Simulation summary

crystal  case  method  remark  classical capture barrier from the configuration-coordinate curves (electron capture at charge 0) [eV]  Marcus capture barrier (electron capture at charge 0) [eV]  classical capture barrier from the configuration-coordinate curves (hole capture at charge -1) [eV]  Marcus capture barrier (hole capture at charge -1) [eV]
Si  Zn_{Si}-Na_{i}, N↑ − N↓ equivalent to 1 μB at q = 0 and 0 μB at q = -1  HSE  from an extrapolated curve; such barriers missed their lab check, and real ones can be far lower  0.35  0.64  0.09  0.02